First-principles data

BaSr2MnO5 (space group I4/mcm, tetragonal) by hybrid DFT (HSE06) -> calculated direct gap Eg^dir 2.77 eV
SrLaMg2Co (space group P4/mmm, tetragonal) by DFT (r2SCAN) -> shear modulus G 23.2 GPa, tensile modulus 56.9 GPa, Poisson ratio 0.22, density 3.92 g/cc, hydrostatic bulk modulus 33.1 GPa, universal elastic anisotropy index 0.90
AgBrF3 (space group P1, triclinic) by r2SCAN+rVV10 -> effective hole mass 2° away from the [1−10] direction 0.84 m_0, hole effective mass at 16 degrees from the crystallographic c direction 3.5 m_0, effective hole mass 29° away from the [11−1] direction 19 m_0
Sc4BiSb3 (space group I4/mmm, tetragonal) by r2SCAN+rVV10 -> first-neighbor distance r(Sc–Sb) 2.91 Å, first-neighbor distance r(Sc–Bi) 2.95 Å
MgPd2CuH (space group P4/mmm, tetragonal) by DFT (r2SCAN) -> ρ × λ (worst axis) 29.3 ×10⁻¹⁶ Ω m²
ThCu2 (space group P6/mmm) by DFT (r2SCAN) -> Th 6d PDOS per atom integrated over occupied states 3.2, barycentre of the filled part of the Th 6d band referenced to the Fermi energy -2.44 eV, Th 5f PDOS per atom integrated over occupied states 0.5, barycentre of the filled part of the Th 5f band referenced to the Fermi energy -1.80 eV, Cu 3d PDOS per atom integrated over occupied states 9.6, barycentre of the filled part of the Cu 3d band referenced to the Fermi energy -3.42 eV
Y2CuAuAl6 (space group P4mm) by DFT (r2SCAN) -> wavelength at the reflectance minimum 440 nm, reflectance R(λ_dip) 56 %
Sc4Ru3Au (space group P4/mmm, tetragonal) by DFT (r2SCAN) -> first-neighbor distance r(Sc–Ru) 2.76 Å, first-neighbor distance r(Sc–Au) 2.84 Å
C18H17N3O2 (space group P-1, triclinic) by r2SCAN+rVV10 -> volume 9.4 Å^3/atom
Y2HfTaN4 (space group P2/m, monoclinic) by DFT (r2SCAN) -> CIELAB lightness 88, colour parameter a* -7, b* (CIELAB color) 38, CIELAB chroma C* 38
Fe3Ir (space group Immm, orthorhombic) by DFT (r2SCAN) -> Fe 3d PDOS per atom integrated over occupied states 6.7, barycentre of the filled part of the Fe 3d band referenced to the Fermi energy -2.85 eV, Ir 5d PDOS per atom integrated over occupied states 8.1, barycentre of the filled part of the Ir 5d band referenced to the Fermi energy -3.43 eV
SrAgTaS4 (space group P21/m) by r2SCAN+rVV10 -> hole effective mass mh* at 14° from the (100) normal 0.90 m_0, hole effective mass along the b axis 3.1 m_0, hole effective mass at 14 degrees from the crystallographic c direction 4.2 m_0
SrNiCu (space group P-6m2, hexagonal) by DFT (r2SCAN) (remark: metallic, and in good metals electrons carry most of the heat) -> Pugh's ratio B/G 2.11, longitudinal wave velocity 4.23 km/s, transverse sound velocity 2.28 km/s, average sound velocity 2.54 km/s, θ_Debye 275 K, minimum lattice contribution to the thermal conductivity 0.65 W/m-K
C12H12Br6N6Re (space group P-1, triclinic) by r2SCAN+rVV10 -> m*_DOS (electrons) 7.6 m_0, Nc at room temperature 5.3e+20 cm^-3, E(next same-spin CB) − E(lowest CB) 0.00 eV, density-of-states mass md* for holes 13 m_0, NV (300 K) 1.2e+21 cm^-3, energy offset ΔE to the next same-spin valence band 0.08 eV
Sc5Tl6 (space group Immm, orthorhombic) by DFT (r2SCAN) -> first-neighbor distance r(Sc–Tl) 3.02 Å
CaCo2Zn9 (space group I4_1/amd, tetragonal) by DFT (r2SCAN) -> Co quadrupolar coupling constant CQ (absolute value) 65.5 MHz, highest zero-field quadrupole resonance frequency of the Co nuclei 12.7 MHz
CsMo(SO4)2 (space group P-3) by r2SCAN+U shifted to the HSE06 gap -> direct absorption onset at α = 1 μm⁻¹ 4.77 eV, calculated absorption edge offset above Eg 0.82 eV, direct absorption onset at α = 10 μm⁻¹ 6.19 eV, linear absorption coefficient (direct transitions, 589 nm) 0.00 per μm, η_max of an ideal 0.5 μm thick solar cell (direct transitions only) 0.0 %
Sc5MgGa4 (space group P4/mmm, tetragonal) by DFT (r2SCAN) -> width of the energy range where the principal components of Re ε differ in sign 0.00 eV, average interband ε₂ between 800 and 2500 nm 32
RbIO2Cl2 (space group Cmcm) by r2SCAN+rVV10 shifted to the HSE06 gap -> direct absorption onset at α = 1 μm⁻¹ 4.52 eV, calculated absorption edge offset above Eg 0.01 eV, direct absorption onset at α = 10 μm⁻¹ 4.61 eV, linear absorption coefficient (direct transitions, 589 nm) 0.00 per μm, η_max of an ideal 0.5 μm thick solar cell (direct transitions only) 0.0 %
Ti5IrPd4 (space group P4/mmm) by DFT (r2SCAN) -> ρ × λ (worst axis) 16.7 ×10⁻¹⁶ Ω m²
TaCoCuGa (space group F-43m, cubic) by DFT (r2SCAN) -> energy above the convex hull 143 meV/atom, cohesive energy 4.99 eV atom⁻¹, density 11.74 g/cc, spin-orbit-corrected formation energy per atom -0.136 eV atom⁻¹
BiSc(BO3)2 (space group R-3) by DFT (r2SCAN) -> K0 151 GPa
Hf2Zn2C (space group R-3m, rhombohedral) by DFT (r2SCAN) -> volume 16.1 Å^3/atom
HfPd3Ga2 (space group P-3m1) by DFT (r2SCAN) -> ⟨V_Bader⟩(Hf) 12.9 Å3, ⟨V_Bader⟩(Pd) 18.2 Å3, ⟨V_Bader⟩(Ga) 13.4 Å3